Computed values

| Formula | System | Theory | Remark | Result |
|---|---|---|---|---|
| clean GaAs(111)B-(2×2) surface | neutral O atom on As's site, lateral cell area of 1.66 nm² | RPBE//r2SCAN+rVV10 | r2SCAN+rVV10 missed its lab check; includes a rearrangement of the surface; the dopant has lost some of that site's bonds | E_seg, L5 → adatom position (negative if favorable) 0.58 eV; segregation energy from the fifth atomic plane to a site in the topmost plane that bears an adatom (negative means favourable) -0.32 eV |
| α-cristobalite SiO₂(101) at a single-silanol coverage of 4.9 groups/nm² | etch step (*NH)SiF2(CH3) + HF(g) → *NH2 + SiF3(CH3)(g) (HF breaking the last Si-N back bond), 1.63 nm² slab model | HSE06-D3(BJ)//r2SCAN+rVV10 | r2SCAN+rVV10 missed its lab check on barriers | activation barrier relative to the adsorbed reactants 0.55 eV; relative TS energy (separated reactants = 0) 0.07 eV; E(TS) − E(adsorbed products) 1.01 eV; overall reaction barrier, taken as the greatest climb from any state to a later one on the energy profile including desorption 0.55 eV |
| gas-phase reaction InCl₃ + CH₃CH₂OH → In(CH₃CH₂O)Cl₂ + HCl | - | PBE0-D3(BJ)//ωB97X-D3(BJ) | - | enthalpy of reaction at 298 K 79.3 kJ mol⁻¹ |
| solid C4ClF10Sb (SMILES FC(F)(F)[C](F)(F)[Sb]([Cl])[C](F)(F)C(F)(F)F) | molecular crystal, space group P21/c, 4 formula units per primitive cell | r2SCAN-D4//rev-vdW-DF2 | the same calculation in rev-vdW-DF2 missed its lab check on differences between like compounds; the crystal's bond lengths may be wrong, to judge by measurements | energy of sublimation in the static-lattice approximation 73.1 kJ mol⁻¹; subl. enthalpy (298 K) 68.5 kJ mol⁻¹; dispersion component (D4) of the static energy of sublimation 40.4 kJ mol⁻¹ |